## InVO3 (Pnma), at the lattice parameters of InCrO3
GGA-PBEsol results
avg. NN distance rNN: 2.006 angstrom
average V-site bond length (6 nearest neighbors): 1.981 angstrom

## TiPtS2Se2 (P3m1), at the lattice parameters of SnPtS2Se2
PBE+D3(BJ) results
avg. NN distance rNN: 2.506 angstrom
average Ti-site bond length (6 nearest neighbors): 2.497 angstrom

## Ca2HfSnO6 (C2/m), at the lattice parameters of Sr2HfSnO6
r2SCAN meta-GGA results
avg. NN distance rNN: 2.160 angstrom
average Ca-site bond length (5 nearest neighbors): 2.475 angstrom

## Zr3WGe3Si5 (P2), +2.25% shear deformation between [010] and [100]
GGA-PBE results
avg. NN distance rNN: 2.647 angstrom
d_min(Zr–first shell): 2.681 angstrom
longest center-to-vertex distance in the Zr coordination polyhedron: 3.435 angstrom